Compound & Space group & System & Theory & Remark & Result \\
\hline
wurtzite-type GaN with calcium substituted on 25% and germanium on 25% of the cation sites & - & cell and ions relaxed to zero stress, single Ga$_{24}$Ca$_{12}$Ge$_{12}$N$_{48}$ SQS cell & r2SCAN & not checked against measurements & longitudinal acoustic velocity along c (open circuit) 7.03 km/s \\
Cu(2 ML)/Ru(0001) (pseudomorphic) & - & - & r2SCAN+rVV10 & the added element's arrangement is assumed & ε$_{d}$ (surface-layer Cu, E$_{F}$ = 0) -2.33 eV \\
an O vacancy with added 2 H near the interface of amorphous Al2O3 on amorphous In3GaZn2O8 & - & 0.4 Å into the amorphous Al2O3 from interface 2 & TASK & one site in one model; shallow levels aren't counted; the passivant doesn't stay bonded at the defect; the defect moves or rebonds away from this site; includes a wider rearrangement of the stack; its depth differs with its charge & stable charge state at the VBM of amorphous In$_{3}$GaZn$_{2}$O$_{8}$ 4 e; q(E$_{F}$ = E$_{CBM}$), a-In$_{3}$GaZn$_{2}$O$_{8}$ 2 e \\
copper & Fm$\bar{3}$m & W_Cu-C_i pair, periodic simulation cell of 108 sites & r2SCAN & not checked against measurements & binding energy of the lowest-energy configuration found (positive = attractive) 1.232 eV \\
hydroxylated bixbyite In$_{2}$O$_{3}$(111) with 3.4 bridging OH/nm² & - & reaction O-H* + In(acac)3 → O-In(acac)2* + Hacac (first ligand exchange), 1.78 nm² supercell & rev-vdW-DF2//r2SCAN+rVV10 & not checked against measurements & precursor-state adsorption energy before reaction (negative = bound) -1.48 eV; reaction energy from separated reactants to separated products -0.33 eV; ΔE$_{rxn}$ from the separated reactants to the separated products, at the most favourable site found -0.99 eV; E(adsorbed products) − E(separated reactants), before desorption -1.29 eV; energy cost of desorbing the gaseous product from the surface 0.95 eV \\
(101) face of alpha-cristobalite SiO$_{2}$ carrying 4.9 hydroxyls per square nanometre as single silanols & - & O atom (in Cl3H2Hf2O3; bonded to H and 2 Hf) of the adsorbed product of the step Hf-O-H* + HfCl4 → Hf-O-HfCl3* + HCl (earlier: HfCl4 binds at O-H and loses Cl as HCl, then H2O replaces the grafted group's Cl with OH, releasing HCl (three times)), θ = 0.61 nm⁻² & r2SCAN ΔSCF on r2SCAN+rVV10 geometries & not checked against measurements; the product may have lower forms & XPS chemical shift of O 1s vs. O bonded to 2 H in H$_{2}$O(g) -1.36 eV; initial-state O 1s chemical shift referenced to O bonded to 2 H atoms in the free H$_{2}$O molecule 1.29 eV; core-hole screening part of the O 1s CLS relative to O coordinated to 2 H in an isolated H$_{2}$O molecule -2.65 eV \\
the gas-phase silylation SiHCl3 + Si2Cl6 → SiHCl2SiCl3 + SiCl4 & - & - & transition-state theory with Eckart tunneling on ωB97M-V//ωB97X-D3(BJ) & not checked against measurements & common logarithm of the limiting high-pressure reaction probability per collision at 100 °C -46.3; common logarithm of the limiting high-pressure reaction probability per collision at 200 °C -37.7; common logarithm of the limiting high-pressure reaction probability per collision at 300 °C -32.1; common logarithm of the limiting high-pressure reaction probability per collision at 400 °C -28.2 \\
HfCo$_{6}$Ge$_{6}$ & P6/mmm & at the r2SCAN equilibrium geometry & r2SCAN + Boltzmann transport with a constant mean free path & not checked against measurements & [ρ(B) − ρ(0)]/ρ(0) (orbital, B ⊥ J, mean of three axes, Bλ = 100 T nm) 1.8 %; [ρ(B) − ρ(0)]/ρ(0) (orbital, B ⊥ J, mean of three axes, Bλ = 1000 T nm) 45 %; ordinary (orbital) longitudinal magnetoresistance averaged over three axes at a field–mean-free-path product of 100 T nm 0.61 %; ordinary (orbital) longitudinal magnetoresistance averaged over three axes at a field–mean-free-path product of 1000 T nm 14 % \\
β-trisilicon tetranitride & P6$_{3}$/m & iridium-on-silicon substitution, net spin moment: 1 μB for charge -2, 0 μB for charge -3, metastable defect configuration for charge -2 & r2SCAN & the spin is unsure; this method missed its lab check & transition level ε(-2/-3) measured from the VBM 3.62 eV; transition level ε(-2/-3) measured down from the CBM 1.37 eV \\
tetragonal P42/nmc ZrO$_{2}$ with Si substituting 6.25% of the cations & - & lattice-matched to the polar phase's (001) plane under -2% biaxial strain, own minimum-energy orientation, cation disorder from a single Zr$_{30}$Si$_{2}$O$_{64}$ SQS & LDA & not checked against measurements & shortest edge length of the pseudo-cubic unit cell 4.904 Å; intermediate pseudocubic lattice parameter 5.059 Å; largest of the three pseudocubic cell lengths 5.132 Å \\
4H-SiC & P63mc & S on C's site, in its lowest form at each charge & DD-r2SCAN & not checked against measurements & P$_{min}$ (q = 0), lowest principal value of the elastic dipole tensor P$_{ij}$ (P > 0 for expansion) 14.4 eV; P$_{2}$ (q = 0), elastic dipole tensor eigenvalue with P$_{1}$ ≤ P$_{2}$ ≤ P$_{3}$ (positive for expansion) 15.0 eV; P$_{1}$ in the 0 charge state (elastic dipole principal values ordered P$_{1}$ ≥ P$_{2}$ ≥ P$_{3}$, positive for dilatation of the crystal) 19.8 eV \\
wurtzite AlN & P63mc & vacancy of N, charge +3, atom: Al with 3 N at 1.80 to 1.81 Å, 2.3 Å from the defect & r2SCAN ΔSCF & such values missed their lab check, which had only other elements & Al 2p core-electron binding energy shift (ΔCEBE) relative to the pristine lattice 2.12 eV; initial-state term of ΔE$_{B}$(Al 2p) (defective minus perfect crystal) 2.12 eV; final-state term of the Al 2p CLS (referenced to the defect-free bulk) 0.00 eV \\
the product complex of the gas-phase ligand exchange RhCl3 + AlH(CH3)2 → RhHCl2 + Al(CH3)2Cl & - & singlet & ωB97X-D3(BJ) & a ground state's spin is unsure & S$_{rel}$ (298 K, 1 bar, separated reactants as zero) -194.4 J/(mol K) \\
cubic strontium titanium oxide & - & antimony-on-titanium substitution, growth conditions chosen to minimise the dopant's formation energy, chemical potentials of -0.52 eV (Sb) and -6.19 eV (Ti) referenced to the elements & r2SCAN with HSE06 band edges + a hydrogenic model with r2SCAN's band mass & not checked against measurements & formation energy at the VBM for charge state 0 0.85 eV \\
bare a-InGaZnO$_{4}$ & - & C atom (in C2H3O2; bonded to 2 O and C) of reacted acetic acid (split into C2H3O2 (on In and Zn) and H (on O)), θ = 0.86 nm⁻² & r2SCAN ΔSCF on r2SCAN+rVV10 geometries & not checked against measurements; one small patch, and a learned potential made the glass; other products may be lower; less sure, as electrons probably drifted into a level that the hole pulls down & BE(C 1s) − BE(C 1s, C bonded to 2 O and C in AcOH gas) -0.53 eV; ΔBE_final-state(C 1s) vs. C bonded to 2 O and C in AcOH(g) -2.00 eV \\
dissociative attachment process e + WF$_{2}$Cl → F⁻ + WFCl in the gas phase & - & - & r2SCAN-D4//ωB97X-D3(BJ) & not checked against measurements; a ground state's spin is unsure & thermodynamic threshold energy at 0 K 2.71 eV \\
amorphous In-Ga-Zn oxide (In:Ga:Zn = 1:2:1) & - & O atom (bonded to 3 Ga; 2.95 Å from the defect) at an O vacancy (charge +2; the missing O was bonded to 2 Ga and 1 Zn; nearest metals Zn at 2.1 Å, Ga at 2.7 Å, Ga at 2.9 Å, Ga at 3.3 Å and Ga at 3.3 Å) & HSE06 on r2SCAN geometries & such values missed their lab check; a learned potential made the glass; includes a lasting rearrangement of the glass & ¹⁷O QCC (C_Q) 6.06 MHz \\
Si adatom on Mo/Si-terminated A15 Mo3Si(100) & - & ideal bulk truncation, energetically most favorable termination & RPBE & not checked against measurements & effective formation energy for the stoichiometric composition of the bulk at 300 °C, relative to that bulk 0.66 eV \\
rutile TiO2 with 1 Be for Ti and 1 W for Ti in 8 formula units & - & lowest arrangement found, stress-free, space group P1, the ideal rutile cell's axes a ≤ b, single domain at 0 K and fixed strain & LDA & the same calculation in r2SCAN+rVV10 missed its lab check; the rutile cell is partly reconstructed; the cell is polar, so this may be a frozen ferroelectric's response; undoped rutile TiO2 comes out much too soft & ΔD/(ε$_{0}$ ΔE) along b between E = ±1 MV/cm 73.6; field-induced polarization at 1 MV/cm along the b axis, for the stiffer field polarity 6.25 μC cm⁻²; b-axis energy storage density (ESD) at 1 MV/cm in the stiffer sense 3.10 J/cm³; induced polarisation along the b axis at 1 MV/cm (softer polarity) 6.60 μC cm⁻²; energy storage density at 1 MV/cm along b, in the softer direction 3.33 J/cm³ \\
the gas-phase ion-pair formation e⁻ + SiH2ClBr → SiHClBr⁺ + H⁻ + e⁻ & - & - & PBE0-D3(BJ)//ωB97X-D3(BJ) & not checked against measurements & thermodynamic threshold energy at 0 K 10.85 eV \\
hexagonal gallium mononitride & - & chromium-on-gallium substitution, charge-state-specific ground-state geometry & HSE06 & not checked against measurements & P$_{min}$ (q = 0), lowest principal value of the elastic dipole tensor P$_{ij}$ (P > 0 for expansion) -1.1 eV; P$_{2}$ (q = 0), elastic dipole tensor eigenvalue with P$_{1}$ ≤ P$_{2}$ ≤ P$_{3}$ (positive for expansion) 0.3 eV; P$_{1}$ in the 0 charge state (elastic dipole principal values ordered P$_{1}$ ≥ P$_{2}$ ≥ P$_{3}$, positive for dilatation of the crystal) 5.2 eV \\
wurtzite-type GaN with magnesium substituted on 25% and germanium on 25% of the cation sites & - & cell and ions relaxed to zero stress, single Ga$_{24}$Mg$_{12}$Ge$_{12}$N$_{48}$ SQS cell & r2SCAN+rVV10 & not checked against measurements & static dielectric constant perpendicular to c at fixed strain 9.59; low-frequency dielectric constant for E ∥ c, clamped cell 10.51 \\
CeMg2Si2-type BaPd$_{2}$As$_{2}$ & - & at the r2SCAN equilibrium geometry & PBEsol + Boltzmann transport with a constant mean free path & not checked against measurements & [ρ(B) − ρ(0)]/ρ(0) (orbital, B ⊥ J, mean of three axes, Bλ = 100 T nm) 1.2 %; [ρ(B) − ρ(0)]/ρ(0) (orbital, B ⊥ J, mean of three axes, Bλ = 1000 T nm) 24 %; ordinary (orbital) longitudinal magnetoresistance averaged over three axes at a field–mean-free-path product of 100 T nm 0.23 %; ordinary (orbital) longitudinal magnetoresistance averaged over three axes at a field–mean-free-path product of 1000 T nm 3.7 % \\
a-InGaZnO (In:Ga:Zn = 1:3:2) & - & O atom (bonded to 1 Ga and 3 Zn; 3.16 Å from the defect) at an O vacancy (charge +2; the missing O was bonded to 1 In, 1 Ga and 1 Zn; nearest metals Zn at 2.4 Å, In at 2.5 Å, Ga at 2.8 Å, Zn at 3.1 Å and Zn at 3.3 Å) & LAK on r2SCAN geometries & such values missed their lab check; a learned potential made the glass & ¹⁷O QCC (C_Q) 2.69 MHz \\